Computed values

Task: estimate the r2SCAN meta-GGA result for Fe-substituted polar orthorhombic HfO$_{2}$ with Fe on 6.25% of cation sites and 1.56% of the O sites vacant to compensate it (σ = 0, one Hf$_{30}$Fe$_{2}$O$_{63}$ SQS supercell, coherent polarization reversal with polar/spacer layer exchange) (remark: not checked against measurements; another path to the same state is lower).
Answer: activation barrier for ferroelectric switching 58.7 meV per formula unit

Q: What does ωB97M-V//r2SCAN+rVV10 give for the reaction Al(OH)3* → Al vacancy + Al(OH)3(g) at a top Al atom (originally bonded to 3 O and 3 F) on fluorinated α-Al$_{2}$O$_{3}$(0001) with 15.3 F/nm² (simulation cell with a 1.37 nm² cross-section parallel to the surface) (remark: not checked against measurements)?
A: The etch product desorption energy is 5.26 eV.

Task: estimate the CCSD(T)//ωB97X-D3(BJ) result for dissociative electron capture by gaseous GaH$_{2}$(OH$_{2}$) to form the GaH$_{2}$⁻ anion and neutral H$_{2}$O (remark: not checked against measurements).
Answer: thermochemical threshold E$_{th}$(0 K) -0.82 eV

Q: What does ωB97X-D3(BJ) give for gaseous AlCl(AsH3) (name: (arsine)chloroaluminium)?
A: The Hirshfeld partial charge on aluminum is 0.18 e, the Hirshfeld partial charge on chlorine is -0.27 e and the Hirshfeld charge on the arsine ligand is 0.09 e.

Q: What does LAK + defect scattering theory give for Ru at the Al position (Ru$_\text{Al}$) in monoclinic CuAl in #12 (2d Wyckoff site of Al, cell setting with β = 125°) (remark: not checked against measurements)?
A: The average residual resistivity per at.% over crystal directions, dilute limit is 24.7 μΩ cm per at.%.

Q: What does transition-state theory on PBEsol give for an isolated Ru adatom at the B-type step of Ru(0001), triangular microfacet, with every third step-edge site occupied by Mn (remark: the same calculation in r2SCAN+rVV10 missed its lab check on barriers; functionals disagree on its spin; the added element's arrangement is assumed; the prefactor is assumed, and may be tenfold off)?
A: The per-path rate constant for interlayer exchange down the step at 25 °C is 4.4e+07 s⁻¹, the per-path rate constant for interlayer exchange down the step at 100 °C is 4.3e+08 s⁻¹, the per-path rate constant for interlayer exchange down the step at 250 °C is 5.8e+09 s⁻¹ and the per-path rate constant for interlayer exchange down the step at 400 °C is 2.4e+10 s⁻¹.

Task: estimate the r2SCAN-D4//ωB97X-D3(BJ) result for the gas-phase dissociation GaMe3 → GaMe2 + CH3 (remark: not checked against measurements).
Answer: bond dissociation energy at 0 K 2.98 eV

Task: estimate the rev-vdW-DF2 result for the band of the Ru-C stretch of CH bonded to two C and Ru (the higher in wavenumber of 2 such; one mode per cell) at the reacting site after the step Si-H* + RuCp2 → Si-Ru(C5H5)* + CpH on 2×1-reconstructed (100) face of silicon with one hydrogen atom chemisorbed on every dimer atom (cell covering 1.2 square nanometres) (remark: the product may have lower forms).
Answer: mean length of the bonds involved in the stretch 2.171 Å

Task: estimate the scalar-relativistic r2SCAN result for an isolated pair of neutral Sr and Pt atoms (lowest electronic state found, positive if the Pt end is positive).
Answer: dipole moment at R = 0.35 Å -2.31 D, dipole moment at R = 0.4 Å -2.62 D, dipole moment at R = 0.45 Å -0.91 D, dipole moment at R = 0.5 Å -1.03 D, dipole moment at R = 0.6 Å -2.81 D and dipole moment at R = 0.7 Å -4.68 D

Q: What does PBEsol on HSE06 geometries give for an Al-on-N antisite defect (Al$_\text{N}$) in AlN (q = +3, S = 1/2, approximately C1 symmetry) (remark: this charge is never the stable one)?
A: The total spin population on the Al atoms is 0.70 electrons and the total spin population on the N atoms is 0.30 electrons.

Task: estimate the HSE06 on r2SCAN geometries result for an O atom (bonded to 1 In and 2 Ga; 2.04 Å from the defect) at interstitial H (charge +1; as a hydroxyl; nearest metals In at 2.4 Å, Ga at 2.5 Å, In at 2.6 Å, Ga at 3.0 Å and Ga at 3.4 Å) in amorphous InGaO_x (In/Ga = 1/5) (remark: such values missed their lab check; a learned potential made the glass).
Answer: ¹⁷O NMR quadrupolar coupling parameter C_Q -4.43 MHz

Task: estimate the HSE06 on r2SCAN geometries result for an In atom (with a share of the trapped electrons; neighbours O at 2.11, 2.13, 2.16 and 2.65 Å; nearest metal In at 2.78 Å; 4.52 Å from the defect) at interstitial H (charge -1; as a hydroxyl; nearest metals Zn at 2.4 Å, In at 2.6 Å, In at 2.8 Å, In at 2.9 Å and In at 3.1 Å) in a-In–Ga–Zn–O with cation ratio In:Ga:Zn = 5:1:6 (remark: such values missed their lab check, which had only other elements; a learned potential made the glass; metals trap two of the electrons, and in HSE06 such forms are almost never as stable as charge +1; includes a lasting rearrangement of the glass).
Answer: C_Q(¹¹⁵In) 261 MHz and asymmetry parameter η of the electric field gradient tensor 0.72